Formula; Space group; Method; Result
Cs2AgPuI6; C2/m; r2SCAN+U; largest spin moment within a sphere 4.92 μB
Sc2NiIrIn4; Amm2; r²SCAN; "plasma frequency 3.76 eV; rms Fermi velocity 4.48 ×10⁵ m/s; resistivity times mean free path 16.6 ×10⁻¹⁶ Ω m²; lowest plasma frequency 3.22 eV; highest plasma frequency 4.40 eV; resistivity times mean free path along best axis 12.9 ×10⁻¹⁶ Ω m²"